Simulation summary

interstitial O near the interface of SiO2 on Si0.75Ge0.25(001) strained to Si, 1.8 Å into the Si0.75Ge0.25 from interface 1, bonded to 2 Si at charge 0, bonded to 2 Si at charge -2
functional: HSE06
remark: one site in one model; one charge is only metastable; its rebonding leaves an atom further out short of a bond; its depth differs with its charge; this method missed its lab check
transition level above valence band of Si0.75Ge0.25 (-1/-2): 1.07 eV
transition level below conduction band of Si0.75Ge0.25 (-1/-2): -0.16 eV
transition level above valence band of amorphous SiO2 (-1/-2): 4.86 eV
transition level below conduction band of amorphous SiO2 (-1/-2): 2.61 eV